Computed values

At the GGA-PBEsol level, Ge₂BiSb₃Te₈ [Cm] (+3% [010] uniaxial strain) shows a volume per atom of 29.4 Å³/atom. At the MS2 level, AlGa₃As₄ [Pmm2] (biaxially strained by +2% in the (100) plane) shows an effective mass of electrons of 0.07 m_0. When Al (Fm-3m) is measured, the density is 2.71 g/cm³ (fcc) and a = 4.05 Å. According to GGA-PBE, fcc aluminum has a density of 2.716 g cm⁻³, an average nearest-neighbor distance of 2.857 Å, an a-axis lattice constant of 4.041 Å and a mean Al-site bond distance (CN = 12) of 2.857 Å. According to WC, MgZnO2 [P-6m2] (-0.5% biaxial strain in the (10-10) plane) has a volume per atom of 11.2 Å³/atom.